## Ti6C3S2 (No. 12)
r2SCAN results
DOS within ~0.4 eV of EF: 0.494 states/eV per atom

## Cu2GeS3 (No. 44)
r2SCAN results
DOS within ~0.4 eV of EF: 0.111 states/eV per atom